crystal & space group & case & functional & result \\
\hline
trigonal ordered Mg$_{0.5}$Cd$_{0.5}$S & No. 156 & +2% biaxial strain in the (10-10) plane, other dimensions held & HSE06 & calculated E$_{g}$^dir 2.834 eV; direction-averaged hole mass m$_{h}$ (harmonic mean) 0.598 m₀; strain energy 7.638 meV per atom; half-trace of the in-plane stress tensor (compression negative) 2.445 GPa \\
monoclinic Cu$_{2}$CdSnSTe$_{3}$ & No. 8 & - & MACE-MPA-0 (machine-learned potential) & E$_{f}$ -0.28 eV per atom \\